DFT results

Mg2AgAuIn2Te6 (P1) | HSE | mixing enthalpy with respect to Cm MgAgInTe<sub>3</sub> and Cm MgAuInTe<sub>3</sub>: 0.848 meV per atom